Computed values

We ran r2SCAN meta-GGA on ordered Sr₀.₅Ca₀.₅SnTe₀.₅S₁.₅ (Pm, #6) and found that its average distance between Te and its 6 nearest neighbours is 3.203 Å and its average distance between S and its 6 nearest neighbours is 3.048 Å.

We ran HSE06 hybrid DFT on Ca6 S4 Se1 Te1 (C2, #5) and found that its average distance between Te and its 6 nearest neighbours is 3.053 Å and its average distance between S and its 6 nearest neighbours is 2.898 Å.

When ordered CaGeTe₁.₅Se₀.₅ (Pm, #6) is calculated with r2SCAN meta-GGA, the average distance between Te and its 6 nearest neighbours is 3.088 Å and the average distance between Se and its 6 nearest neighbours is 2.993 Å.

We ran r2SCAN meta-GGA on Ca2 Pb1 Se1 Sr1 Te3 (Pm, #6) and found that its average distance between Te and its 6 nearest neighbours is 3.235 Å and its average distance between Se and its 6 nearest neighbours is 3.138 Å.